DFT results

r2SCAN+rVV10 predicts that the reaction GaMe3 → GaMe2* + Me* (dissociative adsorption) on bare β-Si3N4(0001) (1.50 nm² cell) (remark: not checked against measurements) has an E(product) − E(separated reactants) of -4.04 eV. DD-PBE0 on r2SCAN geometries predicts that an added Li atom in a-GeO₂ (charge +1, mean over cells) (remark: not checked against measurements; a learned potential made the glass) has a ΔE‡ for 10 Å migration from the lowest-energy site of 0.81 eV. LAK on r2SCAN geometries predicts that an O atom (bonded to 3 In and 1 Zn; 2.79 Å from the defect) at an O vacancy (charge 0; the missing O was bonded to 3 In and 1 Zn; nearest metals Zn at 1.6 Å, In at 2.0 Å, In at 2.2 Å, In at 2.4 Å and In at 3.6 Å) in a-In–Ga–Zn–O with cation ratio In:Ga:Zn = 5:1:3 (remark: such values missed their lab check; a learned potential made the glass; it may ionize in a larger cell) has an electric quadrupole coupling constant C_Q of the O-17 nucleus of -1.66 MHz. scalar-relativistic CCSD(T) predicts that a pair of neutral Y and Ag atoms in vacuum (lowest electronic state found, spin-unrestricted) (remark: unlike r2SCAN's) has a twice the total spin projection (2S_z) at 0.5 Å of 2 and a twice the total spin projection (2S_z) at 1.8 Å of 0.00.